Computed values

We ran rSCAN on In7N3Sb4 (#146) and found that its D(E) averaged from about 0.4 eV below to about 0.4 eV above E_F is 0.209 states/eV per atom.
We ran DFT-r2SCAN on Ag6TeO6 (silver orthotellurate) (#148) and found that its reciprocal of the direction-averaged inverse hole effective mass is 1.433 m₀.
When Cd2Sn2SSe2Te (#25) (on the lattice of Sn2Pb2SSe2Te) is calculated with DFT (LDA), the D(E) averaged from about 0.2 eV below to about 0.2 eV above E_F is 0.222 states/eV per atom.
When CuGeP2 (#122) (+2% biaxial strain in the (001) plane, other dimensions held) is calculated with PET-OMat-S (machine-learned potential), the lowest optical phonon frequency at Γ (imaginary shown as negative) is 100.3 cm-1.